Cl-covered Si(001)-2×1, band of the Si-Cl stretch of Cl bonded to Si (mixed with the Si-Si stretch of Si bonded to three Cl and Si; one mode per cell) at the reacting site after the step SiCl2(g) + Cl* → SiCl3* (at a surface Si atom), 2.4 nm² cell by PBEsol (remark: not checked against measurements; the product may have lower forms; rough, from few k-points) => infrared intensity (per cell, summed over both in-plane directions) 150 km/mol
α-cristobalite SiO2(101) with 4.9 single silanols per nm², band of the antisymmetric Si-O stretch of O bonded to two Si (one mode per cell) at the reacting site after the step O-SiH3* + H2O → O-SiH2(OH)* + H2 (earlier: SiH3(NiPr2) binds at O-H and loses NiPr2 as HNiPr2), 1.6 nm² cell by rev-vdW-DF2 (remark: not checked against measurements; the product may have lower forms) => infrared intensity (per cell, field normal to the surface) 270 km/mol
hydroxylated monoclinic HfO2(-111), with 2.3 terminal OH and 2.3 bridging OH per nm², band of the O-H stretch of hydrogen-bonded OH bonded to two Hf (2 modes per cell) at the reacting site before the step OH* + EtSH → SEt* + H2O, 1.3 nm² cell by PBEsol (remark: not checked against measurements; rough, from few k-points) => infrared intensity (per cell, summed over both in-plane directions) 5000 km/mol
β-Si₃N₄(0001) covered with NH₂ (6.0 nm⁻²) and NH (6.0 nm⁻²), band of the rock of CH3 bonded to N (mixed with the antisymmetric Hf-N stretch of N bonded to two C and Hf; the 3rd highest in wavenumber of 3 such; 2 modes per cell) at the reacting site after the step N-H* + Hf(NMe2)4 → N-Hf(NMe2)3* + HNMe2, supercell cross-section 1.5 nm² by rev-vdW-DF2 (remark: not checked against measurements; the product may have lower forms) => infrared intensity (per cell, field normal to the surface) 9.3 km/mol
α-Al₂O₃(0001) (hydroxylated, bridging OH: 15.3 nm⁻²), band of the bend of OH bonded to two Al and Mo (2 modes per cell) at the reacting site after the step O-H* + O-MoF5* → (O)2MoF4* + HF (earlier: MoF6 binds at O-H and loses F as HF), supercell cross-section 1.4 nm² by PBEsol (remark: not checked against measurements; the product may have lower forms; less sure, as it couples to atoms that were held) => infrared intensity (per cell, field normal to the surface) 17 km/mol
H-covered 3C-SiC(001)-2×1, band of the Si-H stretch of SiH bonded to two C and Si (one mode per cell) at the reacting site after the step CH3(g) + H* → CH4(g) (at a surface Si atom), supercell cross-section 1.5 nm² by r2SCAN+rVV10 (remark: not checked against measurements; the product may have lower forms) => infrared intensity (per cell, field normal to the surface) 15 km/mol
Ge(001)-(2×1) surface terminated with hydrogen except at the reaction site, band of the antisymmetric deformation of GeH3 bonded to Ge (2 modes per cell) at the reacting site before the step GeH3* → GeH* + H2(g) (at the two atoms of one dimer (Ge-GeH3 and Ge-H)), supercell cross-section 2.6 nm² by PBEsol (remark: not checked against measurements; rough, from few k-points) => infrared intensity (per cell, summed over both in-plane directions) 140 km/mol
hydroxylated wz-ZnO(0001) with 5.6 OH per nm² in bridging positions, band of the O-H stretch of OH bonded to three Zn (3 modes per cell) at the reacting site before the step O-H* + MoO2Cl2 → O-MoO2Cl* + HCl, supercell cross-section 1.1 nm² by rev-vdW-DF2 (remark: not checked against measurements; the slab has an unscreened polarization field) => infrared intensity (per cell, field normal to the surface) 2.5 km/mol